DFT results

formula & symmetry & case & method & remark & result \\
\hline
CoCu$_{2}$Al$_{2}$ & R3m & -1% biaxial strain in the (0001) plane & PET-OMat-S (machine-learned potential) & - & strain energy per atom 1.822 meV/atom; average in-plane stress (tensile positive) -2.293 GPa \\
α-titanium & P6$_{3}$/mmc & +0.8% biaxial strain in the (0001) plane & MEAM (force field) & - & strain energy per atom 1.301 meV/atom; average in-plane stress (tensile positive) 1.457 GPa \\
half-Heusler TiPtGe & F$\bar{4}$3m & -0.5% biaxial strain in the (111) plane & r2SCAN & - & strain energy per atom 0.855 meV/atom; average in-plane stress (tensile positive) -1.579 GPa \\
Hg$_{2}$ClI & I4mm & +3% uniaxial strain along [110], other dimensions held & r2SCAN+D3(BJ) & - & strain energy per atom 2.314 meV/atom; tension-positive uniaxial stress 0.801 GPa \\
In2GaAlO6 & R3 & +3% biaxial strain in the (0001) plane, other dimensions held & PBEsol & - & strain energy per atom 26.45 meV/atom; average in-plane stress (tensile positive) 12.92 GPa; hole conductivity effective mass (directional harmonic mean) 2.551 m0 \\
Sn2GeSi & P3m1 & +3% uniaxial strain along [0001], other dimensions held & PBE & doubtful & strain energy per atom 7.591 meV/atom \\
Hf$_{2}$VCN$_{2}$ & Immm & +2.4% biaxial strain in the (001) plane, other dimensions held & PET-MAD-S 1.6 (machine-learned potential) & - & strain energy per atom 23.46 meV/atom; average in-plane stress (tensile positive) 13.63 GPa \\
MoSTe & P$\bar{3}$m1 & +1.6% biaxial strain in the (0001) plane, other dimensions held & LDA & - & strain energy per atom 7.422 meV/atom; average in-plane stress (tensile positive) 3.478 GPa \\
Pb$_{2}$HfSnO$_{6}$ & I4/m & -1.6% biaxial strain in the (100) plane & PBEsol & - & strain energy per atom 7.158 meV/atom; average in-plane stress (tensile positive) -5.169 GPa \\
MgCdZn2O4 & Cm & -3% uniaxial strain along [010] & PET-OMat-S (machine-learned potential) & - & strain energy per atom 4.074 meV/atom; tension-positive uniaxial stress -3.227 GPa \\
Bi$_{3}$SbTe$_{6}$ & R3m & -1% biaxial strain in the (0001) plane & GFN1-xTB (tight binding) & - & strain energy per atom 1.105 meV/atom; average in-plane stress (tensile positive) -0.587 GPa \\
SnSSe & Cm & +2% biaxial strain in the (001) plane & PET-OMat-S+D3(BJ) (machine-learned potential) & - & strain energy per atom 3.998 meV/atom; average in-plane stress (tensile positive) 1.208 GPa \\
BaSrHf₂O₆ & P4/mmm, #123 & ε_biax = -0.75% in the (001) plane & PBEsol & doubtful & strain energy per atom 2.247 meV/atom \\
Pt$_{2}$Ni$_{6}$GeSi$_{7}$ & Pm & -1% biaxial strain in the (001) plane & SevenNet-0 (machine-learned potential) & - & strain energy per atom 1.231 meV/atom; average in-plane stress (tensile positive) -1.507 GPa \\
PtPdSi$_{2}$ & Pmc2$_{1}$ & -2% uniaxial strain along [001] & PET-MAD-S 1.6 (machine-learned potential) & - & strain energy per atom 2.860 meV/atom; tension-positive uniaxial stress -3.120 GPa \\
ZrMoS$_{4}$ & P$\bar{6}$m2 & -2.4% biaxial strain in the (0001) plane, other dimensions held & PBE+D3(BJ) & - & strain energy per atom 16.58 meV/atom; average in-plane stress (tensile positive) -6.004 GPa \\